Calculated properties

* ZnAuAg3 (Cm): r2SCAN+SOC (remark: doubtful: it includes the strain energy of another functional's geometry) E_mix (ref. Au2Ag3 and Zn2Ag3, both C2/m) -21.20 meV atom⁻¹